Compound	System	Method	Remark	Result
SiO₂ on Si(001)	Si dangling bond (backed by three Si, a model of the Pb1 centre) near the interface, 0.6 Å into the Si from interface 2, total charge 0, reaction: Si-H + HF → Si-F + H2	RPBE + transition-state theory with a kT/h prefactor	one path at one site in one model; not checked against measurements	lg(k_f/s⁻¹), ZPE-corrected, at 125 °C -3.1; lg(k_f/s⁻¹), ZPE-corrected, at 400 °C 3.7
Si dangling bond backed by two C and one N near the nitrided SiO₂/4H-SiC(11-20) interface	0.6 Å into the 4H-SiC from interface 1, total charge 0, reaction: Si-H → H in one of that atom's back bonds	HISS + transition-state theory with a kT/h prefactor	one path at one site in one model; the bonds that change differ from those named; the same calculation in HSE06 missed its lab check	lg(k_f/s⁻¹), ZPE-corrected, at 125 °C -30.5; lg(k_f/s⁻¹), ZPE-corrected, at 400 °C -12.6; log10 of the ZPE-corrected reverse rate constant in s⁻¹ at 125 °C 5.3; log10 of the ZPE-corrected reverse rate constant in s⁻¹ at 400 °C 8.6
a Si dangling bond (backed by two O and one Si) near the interface of SiO2 on Si0.75Ge0.25(110) strained to Si	1.4 Å into the amorphous SiO2 from interface 1, total charge 0, reaction: Si-H + H′2 → Si-H′ + HH′	RPBE + transition-state theory with a kT/h prefactor	one path at one site in one model; the same calculation in HSE06 missed its lab check	lg(k_f/s⁻¹), ZPE-corrected, at 125 °C -9.4; lg(k_f/s⁻¹), ZPE-corrected, at 400 °C 0.0; log10 of the ZPE-corrected reverse rate constant in s⁻¹ at 125 °C -17.6; log10 of the ZPE-corrected reverse rate constant in s⁻¹ at 400 °C -4.9